With r2SCAN, we obtain for the (100) surface of RuNiCuAl2 (space group I4mm) (7.4 Å film) a surface energy of 2.48 J/m2.
With r2SCAN, we obtain for PdAu₃Cu₂In₃ (space group P6̄2m) an energy of formation of -0.16 eV/atom.
Calculations on NbAl₁₇ (space group R3m) with HSEsol yield a density of states within about 0.4 eV of the Fermi level of 0.317 states/eV per atom.
With rev-vdW-DF2, we obtain for In_Sn (next to 4 Au and 2 Sb) in AuSn₃Sb₂ (space group I4/mmm) (substitution level 1/15) a density of states within about 0.4 eV of the Fermi level of 0.471 states/eV per atom.
With HSE06, we obtain for a (001) surface slab of Ca₄PtAu (thickness: approx. 11 Å, indexing: ordered cell, substitution: Sr for outermost Ca) a work function of 2.73 eV.
Calculations on BaCuSi(100) surface (space group P4/nmm) (thickness t = 6.2 Å) with r2SCAN+SOC yield a density of states within about 0.2 eV of the Fermi level of 0.571 states/eV per atom.
Calculations on a neutral Mo-on-Nb antisite (next to 6 Mo, 6 Nb and 2 Pt) in Nb6Mo5Pt (space group C2/m) (24-atom cell) with r2SCAN yield a mean outward shift of the defect site's first shell of neighbours of -0.013 Å and a largest shift of a host atom of 0.033 Å.
With LDA, we obtain for Zr_Ca in scheelite-type CaMoO₄ (substitution level 1/4) (remark: doubtful: the moment doesn't fit the electron count, so bands are partly filled on this k-mesh) a net spin moment of the cell of 1.628 μB and a largest spin moment on one atom of 0.476 μB.